Computed values

crystal & symmetry & system & theory & result \\
\hline
ilmenite-type NiTiO$_{3}$ & - & uniaxial strain ε = +2.4% along [1$\bar{1}$00] & rigid-ion Morse (force field) & strain energy E$_{s}$ 4.625 meV atom⁻¹; applied uniaxial stress (σ > 0 for tension) 5.848 GPa \\
ordered Ba$_{0.5}$Sr$_{0.5}$HfO$_{3}$ & P4/mmm & +1% biaxial strain parallel to (001) & PET-OMAD-S (machine-learned potential) & strain energy E$_{s}$ 3.233 meV atom⁻¹; ⟨σ$_{∥}$⟩ (tension positive) 3.614 GPa \\
Mo$_{3}$IrO$_{8}$ & R$\bar{3}$ & -1.6% biaxial strain parallel to (0001) & PET-OMat-S (machine-learned potential) & strain energy E$_{s}$ 7.696 meV atom⁻¹; ⟨σ$_{∥}$⟩ (tension positive) -7.614 GPa \\
Ti$_{3}$CrCN$_{3}$ & Cm & -3% [001] uniaxial strain, lateral dimensions fixed & CHGNet 0.3.0 (machine-learned potential) & strain energy E$_{s}$ 8.997 meV atom⁻¹; applied uniaxial stress (σ > 0 for tension) -10.94 GPa \\
Ruddlesden-Popper Sr$_{2}$TiO$_{4}$ & I4/mmm & -1% biaxial strain parallel to (110) & PW91 & strain energy E$_{s}$ 2.350 meV atom⁻¹; ⟨σ$_{∥}$⟩ (tension positive) -2.735 GPa \\
ordered CdS$_{0.375}$Te$_{0.625}$ & P3m1 & uniaxial strain ε = +2% along [0001] & PET-OMat-S (machine-learned potential) & strain energy E$_{s}$ 2.122 meV atom⁻¹; applied uniaxial stress (σ > 0 for tension) 1.058 GPa \\
CuGaW$_{2}$O$_{8}$ & P2 & +1.5% biaxial strain parallel to (010) & PET-OMat-S+D3(BJ) (machine-learned potential) & strain energy E$_{s}$ 3.985 meV atom⁻¹; ⟨σ$_{∥}$⟩ (tension positive) 3.811 GPa \\
MnFe$_{5}$Ni$_{6}$ & P4/mmm & ε$_{biax}$ = -3% in the (001) plane, all other strains zero & MACE-MPA-0 (machine-learned potential) & strain energy E$_{s}$ 23.40 meV atom⁻¹; ⟨σ$_{∥}$⟩ (tension positive) -11.83 GPa \\
AlF3 & Pm-3m & -2% biaxial strain in the (001) plane & PET-MAD-S 1.6 (machine-learned potential) & strain energy E$_{s}$ 10.57 meV atom⁻¹; ⟨σ$_{∥}$⟩ (tension positive) -7.641 GPa \\
ordered BaZr$_{0.5}$Ti$_{0.5}$O$_{3}$ & P4/mmm & ε$_{biax}$ = -2.25% in the (001) plane, all other strains zero & PBE & strain energy E$_{s}$ 18.98 meV atom⁻¹; ⟨σ$_{∥}$⟩ (tension positive) -9.872 GPa \\
MgZnO2 & P4/mmm & +1.5% uniaxial strain along [110] & PBEsol & strain energy E$_{s}$ 1.184 meV atom⁻¹; applied uniaxial stress (σ > 0 for tension) 2.743 GPa \\
cubic BaTiO3 & Pm-3m & -1.5% uniaxial strain along [111] & rigid-ion Morse (force field) & strain energy E$_{s}$ 2.834 meV atom⁻¹; applied uniaxial stress (σ > 0 for tension) -4.734 GPa \\